DFT results

Ru2CoPtAl4 (P4/mmm, #123) by GGA-PBEsol → density of states N(E) averaged over approximately EF ± 0.2 eV 0.423 states/eV per atom, G_Hill 110.3 GPa, modulus of elasticity (Hill average) 281.4 GPa, elastic constant C11 323.9 GPa, elastic constant C12 154.4 GPa, elastic constant C13 140.6 GPa
AlB2-type YSi2(11-20) surface, 10.2-Å-thick slab by GGA-PBEsol → density of states N(E) averaged over approximately EF ± 0.2 eV 0.376 states/eV per atom
NiPt(11-20) surface (R-3m, #166), 5.4-Å-thick slab by GGA-PBEsol → density of states N(E) averaged over approximately EF ± 0.2 eV 1.828 states/eV per atom, near-EF spin polarization -68.31 %, maximum local spin moment 0.904 Bohr magnetons
PtCu, (11-20)-cut slab, ~10 Å thick ({110} of the parent cubic lattice), outermost Cu replaced by Co by AM05 → density of states N(E) averaged over approximately EF ± 0.2 eV 1.066 states/eV per atom, near-EF spin polarization -63.65 %, maximum local spin moment 2.056 Bohr magnetons
HfZrN2(001) surface (I41/amd, #141), 4.5-Å-thick slab by GGA-PBEsol → density of states N(E) averaged over approximately EF ± 0.2 eV 0.488 states/eV per atom
ZrCuSi2(100) surface (P4/nmm, #129), 3.7-Å-thick slab by GGA-PBE (remark: doubtful) → density of states N(E) averaged over approximately EF ± 0.2 eV 0.668 states/eV per atom
Mg (Fm-3m, #225) by GGA-PBEsol → density of states N(E) averaged over approximately EF ± 0.2 eV 0.470 states/eV per atom, average Fermi velocity 11.44 10⁵ m/s
Mo (Im-3m), (111) surface, 6.3 Å film by revPBE → density of states N(E) averaged over approximately EF ± 0.2 eV 1.056 states/eV per atom
Nb3MoCN2(100) surface (I4mm, #107), 4.4-Å-thick slab by r2SCAN meta-GGA → density of states N(E) averaged over approximately EF ± 0.2 eV 0.481 states/eV per atom
ZrTi4N5 (I4/mmm), (110) surface, 8.5 Å film by DFT-LDA → density of states N(E) averaged over approximately EF ± 0.2 eV 0.472 states/eV per atom
C3Si5 (R3m, #160) by GGA-PBE → density of states N(E) averaged over approximately EF ± 0.2 eV 0.188 states/eV per atom
AgCu2Sn(100) surface (Pmn21, #31), 4.4-Å-thick slab by GGA-PBEsol → density of states N(E) averaged over approximately EF ± 0.2 eV 0.400 states/eV per atom
Ag(0001) surface (R-3m, #166), 14.6-Å-thick slab by r2SCAN meta-GGA → density of states N(E) averaged over approximately EF ± 0.2 eV 0.287 states/eV per atom
L12 HfAl3(111) surface, 11.7-Å-thick slab by GGA-PBEsol → density of states N(E) averaged over approximately EF ± 0.2 eV 0.316 states/eV per atom
Hf2Ga(101) surface (I4/mcm, #140), 10.4-Å-thick slab by r2SCAN meta-GGA → density of states N(E) averaged over approximately EF ± 0.2 eV 0.842 states/eV per atom
CoPd (P-6m2), (11-20) surface, 7.9 Å film by GGA-PBEsol → density of states N(E) averaged over approximately EF ± 0.2 eV 1.252 states/eV per atom, near-EF spin polarization -75.06 %, maximum local spin moment 2.000 Bohr magnetons
CoNiSi4(110) surface (I41/amd, #141), 3.8-Å-thick slab by r2SCAN meta-GGA → density of states N(E) averaged over approximately EF ± 0.2 eV 0.452 states/eV per atom
Mn3Ir(0001) surface (P63/mmc, #194), 6.0-Å-thick slab by GGA-PBE (remark: doubtful) → density of states N(E) averaged over approximately EF ± 0.2 eV 1.690 states/eV per atom
Rh, (111)-cut slab, thickness: approx. 11 Å by r2SCAN meta-GGA → density of states N(E) averaged over approximately EF ± 0.2 eV 1.458 states/eV per atom
PdAl, (001)-cut slab, about 7 Å thick, with platinum in place of the outermost aluminum by RPBE → density of states N(E) averaged over approximately EF ± 0.2 eV 0.406 states/eV per atom
LaY(11-20) surface (R3m, #160), 5.5-Å-thick slab by GGA-PBE → density of states N(E) averaged over approximately EF ± 0.2 eV 2.135 states/eV per atom
Hf2NbN3 (Immm) by revPBE → density of states N(E) averaged over approximately EF ± 0.2 eV 0.303 states/eV per atom
MnFeAl2 (P4/mmm), (110) surface, 4.0 Å film by GGA-PBEsol → density of states N(E) averaged over approximately EF ± 0.2 eV 0.739 states/eV per atom, near-EF spin polarization -21.54 %, maximum local spin moment 2.693 Bohr magnetons
TiCrC2 (R-3m, #166) by DFT-LDA → density of states N(E) averaged over approximately EF ± 0.2 eV 0.487 states/eV per atom, average Fermi velocity 2.862 10⁵ m/s